Calculated properties

harmonic transition-state theory on rev-vdW-DF2 gives the reaction cyclo[CH(SiI3)CHCHCHCH]* → (Cp)* + SiI3* on Si-terminated C49-TiSi2(021) (axes a < c < b) (remark: this method missed its lab check on barriers; the surface itself rearranges; an adsorbate has partly split) a log10 of the reverse rate constant in s⁻¹ at 300 °C, per site at unit coverages of -0.3. harmonic transition-state theory on optB88-vdW//rev-vdW-DF2 predicts that the reaction [CH3][N]1[Si]2[N]([CH3])[C]12[CH3]* → cyclo[C(CH3)N(CH3)SiN(CH3)]* on Ru(10-11) (remark: the same calculation in rev-vdW-DF2 missed its lab check on barriers; the barrier may be far too high, as the path may not begin at the reactant's lowest pose; further bonds break past the saddle) has a log10(k_rev/s⁻¹) at 300 °C of 8.5. harmonic transition-state theory on RPBE//rev-vdW-DF2 gives SiHCl3* → SiCl3* + H* on Co/Si-terminated CoSi2(110) (remark: it probably has a faster way to split; no saddle was found on the path) a log10 of the reverse rate constant in s⁻¹ at 300 °C, per site at unit coverages of 8.3 and a log10 of the reactive sticking coefficient at 300 °C of -5.5. harmonic transition-state theory on optB88-vdW//rev-vdW-DF2 predicts that the loss of one Cl atom from adsorbed Zn(C2H5)Cl to the Mo(110) surface, leaving Zn(C2H5)* and Cl* (remark: the same calculation in rev-vdW-DF2 missed its lab check on barriers; no saddle, as the path falls straight to the products; a reactant or product has no intact minimum) has a log10 of the reverse rate constant in s⁻¹ at 300 °C, per site at unit coverages of 3.9. harmonic transition-state theory on RPBE//rev-vdW-DF2 gives Mo(NH2)Cl* decomposition to Mo(NH)Cl* + H* over Mo/N-terminated β-Mo2N(001) a log10 of the reverse rate constant in s⁻¹ at 300 °C, per site at unit coverages of 1.7. harmonic transition-state theory on optB88-vdW//rev-vdW-DF2 gives the surface reaction TiF4* + AlI3* → AlFI3* + TiF3* on the Al-terminated γ-TiAl(110) surface (remark: the same calculation in rev-vdW-DF2 missed its lab check on barriers; a reactant or product has no intact minimum) a log10 of the reverse rate constant in s⁻¹ at 300 °C, per site at unit coverages of 3.6. harmonic transition-state theory on rev-vdW-DF2 gives the dissociation of SiH2Br2* into SiH2Br* and Br* on Si-terminated hexagonal MoSi2(10-11) (remark: this method missed its lab check on barriers; the surface itself rearranges; the saddle is mainly another motion than the bond's breaking; further bonds break past the saddle) a log10 of the reverse rate constant in s⁻¹ at 300 °C, per site at unit coverages of 1.6. harmonic transition-state theory on optB88-vdW//rev-vdW-DF2 gives the loss of one H atom from adsorbed BHF2 to the Rh(111) surface, leaving BF2* and H* (remark: the same calculation in rev-vdW-DF2 missed its lab check on barriers; no saddle, as the path falls straight to the products; a reactant or product has no intact minimum) a log10 of the reverse rate constant in s⁻¹ at 300 °C, per site at unit coverages of 6.3. harmonic transition-state theory on RPBE//rev-vdW-DF2 predicts that the reaction SiH3CH3* → SiH2CH3* + H* on Si-terminated ZrSi2(021) (axes c < a < b) (remark: DFT didn't follow the whole path) has a log10 of the reverse rate constant in s⁻¹ at 300 °C, per site at unit coverages of 0.1 and a log10 of the reactive sticking coefficient at 300 °C of -7.3. harmonic transition-state theory on optB88-vdW//rev-vdW-DF2 predicts that the reaction Ta(NH3)Cp(CO)2* → TaCp(CO)2* + NH3* on N-terminated ε-TaN(10-11) (remark: the same calculation in rev-vdW-DF2 missed its lab check on barriers; the barrier may be far too high, as the path may not begin at the reactant's lowest pose; only an estimate, as no saddle converged) has a log10 of the reverse rate constant in s⁻¹ at 300 °C, per site at unit coverages of 3.4. harmonic transition-state theory on RPBE//rev-vdW-DF2 predicts that the reaction AlH(CH3)2* → Al(CH3)2* + H* on Al-terminated θ-CuAl2(001) precovered with 2.2 acac per nm² (1.83 nm² cell, acac: acetylacetonate) (remark: the surface itself rearranges; the layer has a lower arrangement that the search missed; counts from the reactant's rearranged layer) has a log10 of the reverse rate constant in s⁻¹ at 300 °C, per site at unit coverages of 13.1. harmonic transition-state theory on rev-vdW-DF2 predicts that the loss of one Cl atom from adsorbed Al(CH3)Cl2 to the Co(0001) surface, leaving Al(CH3)Cl* and Cl* (remark: this method missed its lab check on barriers; an earlier saddle may be higher; a reactant or product has no intact minimum; further bonds break past the saddle) has a log10 of the reverse rate constant in s⁻¹ at 300 °C, per site at unit coverages of 11.9. harmonic transition-state theory on RPBE//rev-vdW-DF2 gives the reaction RuH(PF3)3* → RuH(PF3)2* + PF3* on Al-terminated RuAl(100) (remark: an adsorbate has partly split; only an estimate, as no saddle converged) a log10 of the reverse rate constant in s⁻¹ at 300 °C, per site at unit coverages of -3.5. harmonic transition-state theory on RPBE//rev-vdW-DF2 predicts that SiI3CH3(ads) → CH3(ads) + SiI3(ads) on PtSi(011) with Si termination, axes b < a < c (remark: a pose with a barely broken bond is lower; only an estimate, as no saddle converged; further bonds break past the saddle) has a log10 of the reverse rate constant in s⁻¹ at 300 °C, per site at unit coverages of -9.9. harmonic transition-state theory on r²SCAN+rVV10//rev-vdW-DF2 predicts that H2O(a) + I(a) → HI(a) + OH(a) on Al3Ti(110) (Al-terminated) (remark: the same calculation in rev-vdW-DF2 missed its lab check on barriers) has a log10 of the reverse rate constant in s⁻¹ at 300 °C, per site at unit coverages of 11.1. harmonic transition-state theory on rev-vdW-DF2 predicts that the HF* + O* → OH* + F* step on the Si-terminated (112) facet of tetragonal WSi2 (remark: this method missed its lab check on barriers; the saddle is mainly another motion than the bond's breaking) has a log10 of the reverse rate constant in s⁻¹ at 300 °C, per site at unit coverages of -2.7.